Calculated properties

With HSE06, we obtain for Mn2CoGe (F-43m) (+1.5% uniaxial strain along [001]) a computed band gap of 0.0 eV.